Calculated properties

According to RPBE//rev-vdW-DF2, the reaction AlH3(N(CH3)3)* → AlH3* + N(CH3)3* on Al/Ni-terminated NiAl(110) precovered with 3.0 (EtCp) per nm² (1.64 nm² cell) (remark: the layer rearranges into a higher form than its reference, and a lower one may exist; only an estimate, as no saddle converged; the clean surface's cell may differ in width; the clean surface's value is doubtful) has a transition-state destabilization relative to the clean surface, both energies referenced to the gas (positive = less stable) of 1.31 eV.
According to r2SCAN on r2SCAN+rVV10 geometries, a freestanding Hf₀.₅Zr₀.₅O₂ membrane with (100) faces and 8 cation layers, derived from the tetragonal P42/nmc polymorph (cations ordered in alternating Hf and Zr planes, 1 HF added to each face of the 37 Å² surface cell, Miller indices for a 3.6 × 3.6 × 5.2 Å cell) (remark: not checked against measurements; the bare film is only metastable; it may have no barrier to the lower form; only metastable) has an E_ads per HF on the clean slab (negative if exothermic) of -2.811 eV.
According to a mean-field microkinetic model on rev-vdW-DF2 (worse than guessing on published processes), thermal ALD of CoSi2 on Co/Si-terminated CoSi2(110) from Co(acac)2, then SiHCl3, then H2 (doses: 10 Pa for 2 s then 100 Pa for 10 s then 100 Pa for 10 s, with 5 s purges, acac: acetylacetonate) (remark: this model missed its lab check; the model has no sink for the precursor's carbon, so any that stays limits growth; some by-products' volatility is assumed; saturation is unsure, as dense layers rebuild the surface; no growth of CoSi2, with solid SiO2 favoured; that may be false, as this functional puts deposition too far uphill) has a net growth per cycle (GPC) of Co at 100 °C of 0.00 atoms/nm², a net growth per cycle (GPC) of Si at 100 °C of 0.00 atoms/nm², a net growth per cycle (GPC) of Co at 400 °C of -0.0066 atoms/nm² and a net growth per cycle (GPC) of Si at 400 °C of -0.013 atoms/nm².
According to RPBE//rev-vdW-DF2, the reaction Al(N(CH3)2)3I* → Al(N(CH3)2)3* + I* on Al-terminated D023-ZrAl3(110) (remark: this method puts whole depositions too far uphill) has a reaction energy relative to isolated adsorbed species, without coadsorbate interactions of -0.58 eV.
At the ωB97M-V/SMD//B3LYP-D4 level, the second intermediate in the aqueous cleavage of the Hf-O bond of Hf(OSiH3)2(OH)-OSiH3 (a cluster model of a silicate of Hf) by F⁻ (3 further explicit waters, etchant at 1 mol/L, a path on which the metal first binds the new group; at this point: with the bond whole and a new group other than water on the metal) shows a Hf(central)–O(leaving) Wiberg index of 0.29, a net atomic charge of the hafnium centre from intrinsic atomic orbitals of 1.69 e, a net atomic charge of the leaving O from IAO population analysis of -0.85 e and a Wiberg bond order of the new Hf–F bond of 0.58.
At the r2SCAN on HSE06 geometries level, the vacancy-nitrogen pair (Vac(Al)–N(O)) in θ-Al₂O₃ in C2/m, monoclinic (charge -1, spin 1/2, on the Al site with 4 O at a mean 1.77 Å and the O site with 3 Al at a mean 1.79 Å, about C1 symmetry, nucleus: Al with 5 O at 1.79 to 2.06 Å, part of the defect, 4.82 Å from the atom with the most spin) (remark: this charge is never the stable one) shows a ²⁷Al quadrupolar coupling constant of -12.9 MHz and a local spin population from Voronoi analysis of 0.000 electrons.
According to r2SCAN, F on O's site in amorphous InGaZnO4 of low density (5.24 g/cm³) (at an O site originally bonded to Zn at 2.00 Å, In at 2.04 Å, In at 2.05 Å) (remark: a learned potential made the glass; not checked against measurements; one site in one model) has a Fermi level, counted upwards from the conduction band minimum, at which the ion takes two electrons and parts into a neutral O vacancy and a distant ion (charge +1) of 0.58 eV.
At the transition-state theory on RPBE//r2SCAN+rVV10 level, the etch step (*Si)(*SiH)Si(OH)2 + H2O(g) → (*Si)Si(OH)3 + *SiH2 (H2O breaking the Si-Si chain bond; once the site has reacted with 1 H2O) on H-Si(110) surface with each top Si atom singly terminated (A_cell = 1.25 nm²) (remark: r2SCAN+rVV10 missed its lab check on barriers) shows a log10 of the reaction rate per free site in s⁻¹ from the gas phase at 1 Torr and 25 °C of -25.4, a log10 of the reaction rate per free site in s⁻¹ from the gas phase at 1 Torr and 250 °C of -13.7, a log10 of the reaction rate per free site in s⁻¹ from the gas phase at 1 Torr and 600 °C of -7.3 and a log₁₀ of the surface reaction rate constant k (s⁻¹) from the adsorbed state at 25 °C of -17.7.
At the HSE06 level, an adatom of Cl on the Se face of free-standing Janus 2H-MoSSe monolayer (remark: not checked against measurements) shows a defect formation energy in the neutral charge state, with the chemical potential set by Cl₂ gas of 0.63 eV.
According to ωB97M-V//ωB97X-D3(BJ), gaseous RhHBrCl3 (remark: a species has a lower, rearranged form) has a ground-state spin multiplicity (2S+1) of 3.
According to PBEsol ΔSCF on r2SCAN+rVV10 geometries, a Hf atom (bonded to 4 Cl, and to 3 O of the surface) of intact adsorbed HfCl4 on bare (101) surface of anatase TiO₂ (coverage 0.86 × 10¹⁴ cm⁻²) (remark: not checked against measurements; less sure for a transition metal in a compound) has a ΔBE(Hf 4f7/2) vs. gas-phase HfCl₄ (reference Hf bonded to 4 Cl) of -1.87 eV.
According to LAK on r2SCAN geometries, an O atom (bonded to 3 Ga; 3.97 Å from the defect) at interstitial H (charge -1; as a hydroxyl; nearest metals Ga at 2.3 Å, Ga at 2.5 Å, Ga at 2.5 Å, Ga at 2.6 Å and In at 3.0 Å) in amorphous In-Ga oxide (In:Ga = 1:2) (remark: such values missed their lab check; a learned potential made the glass; metals trap two of the electrons, and in HSE06 such forms are almost never as stable as charge +1; includes a lasting rearrangement of the glass) has a C_Q(¹⁷O) of 4.05 MHz.
According to HSE06, the hydrogen-niobium pair (Hᵢ–Nb(Hf)) in monoclinic HfO₂ (total spin moment of 0 μB in the +2 charge state and 1 μB in the +1 charge state, with a metastable structure in the +1 charge state) (remark: the pair isn't bound at some charges) has a (2+/+) charge transition level above the VBM of 3.58 eV and a (2+/+) charge transition level below the CBM of 2.14 eV.
According to HSE06 on r2SCAN geometries, an O atom (bonded to 4 In at 2.11 to 2.27 Å) in amorphous form of In₂O₃ (quenched, defect-free, sample ID 7) (remark: such values missed their lab check; a learned potential made the glass; the sign means little, as η is near 1) has a C_Q(¹⁷O) of 2.54 MHz.
At the r2SCAN on HSE06 geometries level, the fluorine-calcium pair (F(O)–Ca(Zr)) in monoclinic ZrO₂ in P2₁/c, monoclinic (charge 0, spin 1/2, on the O site with 3 Zr at a mean 2.09 Å, about C1 symmetry, nucleus: Zr with 7 O at 2.04 to 2.35 Å, 2.06 Å from the atom with the most spin) (remark: this charge is never the stable one; the isotropic part is numerically unsure by about 3 MHz; the isotropic part lacks core polarization; in a test radical the isotropic part was over 25% off the all-electron value) shows an isotropic ⁹¹Zr HFCC of 13.4 MHz.
At the harmonic transition-state theory on optB88-vdW//rev-vdW-DF2 level, the reaction N2H4* → NH2NH* + H* on Ru(0001) precovered with 1.3 hfac per nm² (1.59 nm² cell, hfac: hexafluoroacetylacetonate) (remark: the same calculation in rev-vdW-DF2 missed its lab check on clean surfaces' barriers; any barrier to entering the layer is left out) shows a log10 γ (reaction probability per gas-phase collision with the surface, no blocking by the layer, 300 °C) of 0.0.
According to rev-vdW-DF2, adsorbed H on CO-precovered (5.7 nm⁻²) Ni-terminated δ-Ni₂Si(100) (cell axes ordered b < a < c) (slab cell with a surface area of 1.05 nm²) has a closest H(ads)–Ni(surf) contact of 1.62 angstrom and a closest H(ads)–Si(surf) contact of 1.70 angstrom.
According to RPBE, a single Co adatom on one layer of pseudomorphic Cu on Ir(111) (remark: not checked against measurements; the search for paths was incomplete; the added element's arrangement is assumed) has an activation energy for adatom hopping along the easiest direction of 0.086 eV and an Ea for exchange with a surface atom of 0.562 eV.
According to r2SCAN+rVV10, aniline adsorbed on α-cristobalite SiO2(101) with 4.9 OCH3 per nm² (coverage 0.61 per nm², reacted: split into C7H9N (with CH3 from the surface, unbound) and H (on O), 1 N-H bond opened) (remark: not checked against measurements; other products may be lower) has a reactive adsorption energy relative to the gas-phase molecule (negative = exothermic) of -1.03 eV.
At the rev-vdW-DF2 level, (CH₃)₃CNH₂ on Cp-precovered Rh(111) (1.9 Cp/nm²) (slab cell with a surface area of 1.57 nm²) shows a closest N(ads)–Rh(surf) contact of 2.18 angstrom, a longest C–C bond in the adsorbed species of 1.54 angstrom and an intramolecular C–N bond length of the adsorbed species of 1.50 angstrom.
At the r2SCAN+rVV10 with HSE06 band edges level, a platinum interstitial defect in Ge₄Se₃S in P1̄, triclinic (ordered alloy, chemical potentials referenced to the elemental phases) (remark: a lower state may be missing; not checked against measurements) shows a formation energy with the Fermi level at midgap of 0.17 eV and a thermodynamically stable charge state at EF = E_VBM + Eg/2 of 0.00 e.
At the RPBE on r2SCAN geometries level, vacancy-mediated migration of rhodium in MoSi₂ in I4/mmm, tetragonal (substitutional on the Mo site, paired with V_Mo) (remark: not checked against measurements; may not be converged with the cell's size) shows an impurity–vacancy binding energy (positive if attractive) of 0.18 eV.
According to r2SCAN, an O atom (of a hydroxyl; neighbours Zn at 1.97 Å (which has 5 O), In at 2.18 Å (5 O); H at 0.974 Å; 0.97 Å from the defect) at interstitial H (charge -1; as a hydroxyl; nearest metals Zn at 2.5 Å, In at 2.6 Å, In at 2.6 Å, In at 2.7 Å and In at 3.1 Å) in a-In-Zn-O (cation ratio In:Zn = 5:1) (remark: such values missed their lab check; a learned potential made the glass; it may ionize in a larger cell; metals trap two of the electrons, and in HSE06 such forms are almost never as stable as charge +1; includes a lasting rearrangement of the glass; the sign means little, as η is near 1) has a C_Q(¹⁷O) of 5.85 MHz and a ηQ of 0.86.
At the r2SCAN+rVV10 level, polar orthorhombic (Pca21) ZrO₂ with Ce on 6.25% of the cation sites (Zr₃₀Ce₂O₆₄ SQS (one configuration), (001) film strained biaxially by +3%, collective polarization reversal with role reversal of polar and spacer layers) shows a transition-state volume per cation of 36.03 Å^3 and a calculated electronic band gap (at the transition state) of 2.30 eV.